{"formula": "orthorhombic ZrIrCu", "sg": "Cmcm", "xc": "r2SCAN", "DOS within ~0.2 eV of EF [states/eV per atom]": 0.555}
{"formula": "tetragonal TiRh₂Al", "sg": "I4/mmm", "xc": "PBEsol", "DOS within ~0.2 eV of EF [states/eV per atom]": 0.350, "mean Fermi speed [10⁵ m/s]": 5.148, "G_Hill [GPa]": 98.09, "VRH Young's modulus [GPa]": 255.6, "elastic stiffness constant C11 [GPa]": 315.8, "elastic stiffness constant C12 [GPa]": 160.1}
{"formula": "orthorhombic Zr₃W", "sg": "Immm", "xc": "vdW-DF-C09", "DOS within ~0.2 eV of EF [states/eV per atom]": 1.191, "mean Fermi speed [10⁵ m/s]": 3.717}
{"formula": "hexagonal Ta₂Nb₃C₂N₃", "sg": "P6̄m2", "case": "on the lattice of Ta2Mo3C2N3", "xc": "vdW-DF-cx", "DOS within ~0.2 eV of EF [states/eV per atom]": 0.403}
{"formula": "Nb5Cr", "sg": "Cmmm", "xc": "HISS", "DOS within ~0.2 eV of EF [states/eV per atom]": 0.906}
{"formula": "rhombohedral CaCuF₆", "sg": "R3̄", "case": "-0.8% biaxial strain in the (0001) plane", "xc": "WC", "remark": "doubtful: the average over energy may be far from the value at the Fermi level itself, and can even change the other way", "DOS within ~0.2 eV of EF [states/eV per atom]": 0.642}
{"formula": "orthorhombic TaZrMo₂P₄", "sg": "Pmm2", "xc": "PBEsol", "DOS within ~0.2 eV of EF [states/eV per atom]": 0.355, "G_Hill [GPa]": 124.6, "VRH Young's modulus [GPa]": 309.6, "νH": 0.243, "polycrystalline P-wave velocity [km s⁻¹]": 6.791, "transverse wave speed cT in a polycrystalline solid [km s⁻¹]": 3.959}
{"formula": "rhombohedral Pt₃SiGe₄", "sg": "R3m", "xc": "HSE06", "DOS within ~0.2 eV of EF [states/eV per atom]": 0.298}